Simulation summary

Compound; Space group; Case; Functional; Remark; Result
reaction Pt(CH3)3Cp(g) + 1/2 Si2H6(g) → PtSi(s) + CpH(g) + 3/2 C2H4(g) + 5/2 H2(g); -; -; ωB97M-V with measured sublimation enthalpies and rev-vdW-DF2's formation energy of the solid; this method missed its lab check; 298 K reaction enthalpy -2.07 eV
gas-phase reaction Zn(OtBu)2 + NH3 → Zn(NH2)(OtBu) + tBuOH; -; -; CCSD(T)//PBE0-D3(BJ); not checked against measurements; molar enthalpy of reaction, Δ_rH_m, at 298 K 24.0 kJ/mol
Si; Fd-3m; Tl on Si's site at the intrinsic stacking fault on (111), charge -1; HSE06 on r2SCAN geometries (VASP); not checked against measurements; segregation energy at the site closest to the fault plane (negative = bound) -0.113 eV
process WH₂Cl₂(g) + e⁻ → WHCl₂(g) + H⁺(g) + 2e⁻; -; -; r2SCAN-D4//ωB97X-D3(BJ); not checked against measurements; reaction threshold energy from thermochemistry at 0 K 16.57 eV
α-aluminum oxide; R3̄c, #167; Cr dopant on an Al site; DD-RSH-CAM; -; "nearest-neighbour distance d_NN of Cr (neighbour: O), charge +2 1.79 Å; Cr dopant offset from the lattice site at q = +2 0.13 Å; nearest-neighbour distance d_NN of Cr (neighbour: O), charge +1 1.84 Å; Cr dopant offset from the lattice site at q = +1 0.03 Å; nearest-neighbour distance d_NN of Cr (neighbour: O), charge 0 1.94 Å; Cr dopant offset from the lattice site at q = 0 0.04 Å"
amorphous In-Ga-Zn oxide (In:Ga:Zn = 2:1:1); -; O atom (bonded to 1 In, 1 Ga and 1 Zn at 1.81 to 2.06 Å), defect-free, quenched sample 2; LAK on r2SCAN geometries; "such values missed their lab check; a learned potential made the glass"; ¹⁷O C_Q 3.73 MHz
Ru(C₆H₆)(CHD)-based thermal ALD of Ru on a Ru(0001) substrate with CH₃OH as the counter-reactant; -; doses: 10 Pa for 2 s then 100 Pa for 10 s, with 5 s purges, chd: 1,3-cyclohexadiene; a mean-field microkinetic model on rev-vdW-DF2 (worse than guessing on published processes); "this model missed its lab check; the model has no sink for the precursor's carbon, so any that stays limits growth; no growth of Ru, with solid C favoured; that may be false, as this functional puts deposition too far uphill"; "net growth per cycle (GPC) of Ru at 200 °C 0.00 atoms/nm²; net growth per cycle (GPC) of Ru at 300 °C 0.00 atoms/nm²; net growth per cycle (GPC) of Ru at 400 °C 0.00 atoms/nm²"
Heusler LuCu₂In; Fm3̄m, #225; monocrystalline, zero surface specularity, mean over crystallographic orientations; r2SCAN + a Boltzmann size-effect model; "not checked against measurements; its bulk resistivity comes from a calculation that missed its lab check"; "resistivity of a 5 nm wide square wire at 295 K 42.0 μΩ-cm; resistivity of a 10 nm wide square wire at 295 K 27.8 μΩ-cm; resistivity of a 20 nm wide square wire at 295 K 20.6 μΩ-cm; resistivity of a 50 nm wide square wire at 295 K 16.4 μΩ-cm"
the fcc Rh(001) / 3.5 O atoms per nm² / fcc Rh(001) junction; -; listed from the bottom up, close-packed rows parallel; LAK + Landauer transport; "the same calculation in r2SCAN missed its lab check on sharp joins of pure metals; an idealized interface"; "areal resistance 0.149 fΩ m²; average probability of electron reflection 26.4 %; Landauer conductance per unit area 1.770 ×10¹⁵ S/m²"
Si-terminated MoSi₂(101̄1) slab (hexagonal bulk structure) with CH₂CHCCH adsorbed; -; -; optB88-vdW//rev-vdW-DF2; the same calculation in rev-vdW-DF2 missed its lab check; "adsorption energy E_ads (negative = bound) -3.39 eV; E_form using CH₄ gas and H₂ gas as references 3.40 eV"
substitutional O at a top-layer Ni site of the Ni-terminated δ-Ni₂Si(100) surface; -; unit cell with b < a < c, O leaves the site during geometry optimization; rev-vdW-DF2; "this method missed its lab check on pure metals; the clean slab may be magnetic"; formation energy of substitutional O from gaseous H₂O, yielding H₂ gas and ferromagnetic bulk Ni 0.36 eV
a-TiO₂ with a surface OH coverage of 4.1 per nm²; -; "reaction [C2H3O2]* + MoCl5 → Cl* + [C2H3O2]MoCl4* at a full inhibitor layer of acetic acid (bound by AcOH + OH* → C2H3O2* + H2O; 4.1 per nm²), less one molecule per cell,, slab cell with a surface area of 1.46 nm²"; rev-vdW-DF2//r2SCAN+rVV10; "not checked against measurements; one patch of a glass that a learned potential made; other bonds change too"; ΔE_r for forming the adsorbed products from the non-interacting reactants -0.51 eV
perovskite modification of GdScO₃; -; single-domain P21/m film, (001) orientation, biaxial strain of +2%, a ≤ b in pseudocubic notation, fixed cell at 0 K; PBEsol; not checked against measurements; "Tr(ε_static)/3 28.0; static relative permittivity along the film normal 22.4; static dielectric constant ε_0 in the a direction 28.9; ε_b(0) 32.7; static permittivity ε_c 22.3"
CuAu-ordered Ga₀.₅Al₀.₅As; P4̄m2, #115; N dopant on an As site, ordered alloy; r2SCAN with HSE06 band edges; -; single stable charge state of the dopant 0.00 e
4H-silicon carbide; -; pair made of a H interstitial defect and a Si-site vacancy, 4H polytype, charge -3, Cs symmetry, local vibrational mode: the 3rd highest of 3 found about its light atoms, a bend or wag of H across its bond to C; HSE06 at r2SCAN's lattice; further local modes may be missing; mode frequency (harmonic) 1029 cm-1
amorphous ternary oxide containing indium and gallium in a mole ratio of 1 to 5; -; "In atom (with a share of the trapped electrons; neighbours O at 2.17, 2.18, 2.24, 2.34 and 2.48 Å; nearest metal In at 2.77 Å; 2.74 Å from the defect) at interstitial H (charge -1; as a hydroxyl; nearest metals Ga at 2.4 Å, Ga at 2.7 Å, In at 2.7 Å, Ga at 2.9 Å and Ga at 3.6 Å)"; HSE06 ΔSCF on r2SCAN geometries; "not checked against measurements; a learned potential made the glass; metals trap two of the electrons, and in HSE06 such forms are almost never as stable as charge +1; includes a lasting rearrangement of the glass; without the cell's charged background, about 0.2 eV higher per unit of positive charge"; ΔBE(In 3d) relative to the In mean in the defect-free film -0.26 eV